r²SCAN ΔSCF on r²SCAN+rVV10 geometries run on bare (110)-oriented molybdenum surface, surface Mo atom (bonded to 10 Mo, and to C of the adsorbate; level with the adsorbate-free surface's top heavy atom; one of 3 alike) beside intact adsorbed CH3, adsorbate coverage of 0.89 per nm² finished: Mo 3d5/2 core-level binding energy relative to EF (calibrated against one experimental peak) = 227.76 eV, EB(Mo 3d5/2) − EB(substrate Mo 3d5/2) = -0.13 eV, Mo 3d5/2 initial-state shift vs. the substrate line = 0.01 eV, Mo 3d5/2 XPS shift due to final-state effects, measured from the substrate's own peak = -0.14 eV
HSE06 ΔSCF on r²SCAN+rVV10 geometries run on amorphous Ta2O5 with 4.7 OH per nm², Mo atom (bonded to 2 O and 2 Cl, and to 2 O of the surface) of intact adsorbed MoO2Cl2, coverage 0.79 per nm² (remark: its lab check passed, but had no case like this; one small patch, and a learned potential made the glass; the surface is metastable, as it has a lower form; its calibration, in a metal, may not carry over; less sure, as electrons probably drifted into a level that the hole pulls down; functionals disagree widely; less sure for a transition metal in a compound) finished: EB(Mo 3d5/2) (adsorbate-free surface E_vac = 0, calibrated to one experimental line) = 238.30 eV
r²SCAN ΔSCF on r²SCAN+rVV10 geometries run on hydroxylated m-HfO2(001) at a bridging OH coverage of 7.6 nm⁻², Mo atom (bonded to 6 F, and to O of the surface) of intact adsorbed MoF6, adsorbate coverage of 0.95 per nm² (remark: its lab check passed, but had no case like this; its calibration, in a metal, may not carry over; at best metastable, as a reacted form is lower; less sure, as electrons probably drifted into a level that the hole pulls down; functionals disagree widely; less sure for a transition metal in a compound) finished: EB(Mo 3d5/2) (adsorbate-free surface E_vac = 0, calibrated to one experimental line) = 239.87 eV
PBEsol ΔSCF on r²SCAN+rVV10 geometries run on α-cristobalite SiO2(101) with 4.9 single silanols per nm², Mo atom (in a molecule with no bond to the surface; bonded to 4 N) of intact adsorbed Mo(NMe2)4, coverage 0.61 per nm² (remark: its lab check passed, but had no case like this; its calibration, in a metal, may not carry over; less sure for a transition metal in a compound) finished: EB(Mo 3d5/2) (adsorbate-free surface E_vac = 0, calibrated to one experimental line) = 233.47 eV